Simulation summary

hydroxylated monoclinic HfO2(001), with 7.6 bridging OH per nm², then modified (added HF: 0.9 per nm²), recoil ejection of HfF from the surface, kick along the outward normal to the group HfF as a whole, which has 6 Hf-O bonds to the surface and whose Hf lies 1.90 Å below the highest atom, 1.06 nm² cell at 0 K, one trajectory after a recoil of 18.02 eV, the departing fragment being the kicked atoms with any ligands that hung on them, less any that have broken away
functional: r2SCAN molecular dynamics
remark: may be off, as the trajectory didn't conserve energy well
greatest force pulling the departing fragment back: 5.19 eV/Å
rise of the departing fragment at the greatest force: 1.54 Å